Computed values

We ran r²SCAN on a random substitutional alloy of La₃Ir₀.₁₂₅Ta₀.₈₇₅O₇ [Cmcm] (remark: The cell didn't keep the structure that is given, since the atoms of one kind of site moved 0.14 Å together, so its values are those of a distorted form) and found that its average Ir–O bond length is 1.98 Å and its average Ta–O bond length is 2.00 Å.
We ran r²SCAN on a random alloy of Al2.533Y1.467C3 [R-3m] (remark: The cell didn't keep the structure that is given, since its atoms moved up to 1.5 Å from their sites, so its values are those of a distorted form) and found that its average Al–C bond length is 2.02 Å and its average Y–C bond length is 2.38 Å.
When a random substitutional alloy of SrCuS₀.₅Te₀.₅F [P4/nmm] is calculated with r²SCAN (remark: The cell didn't keep the structure that is given, since its atoms moved up to 1.4 Å from their sites, so its values are those of a distorted form), the average Cu–Te bond length is 2.71 Å and the average Cu–S bond length is 2.53 Å.
When a random substitutional alloy of Pt₀.₃₅Mo₀.₆₅S₂ [R3m] is calculated with r2SCAN+rVV10 (remark: The cell didn't keep the structure that is given, since its atoms moved up to 1.4 Å from their sites, so its values are those of a distorted form), the average Mo–S bond length is 2.42 Å and the average Pt–S bond length is 2.57 Å.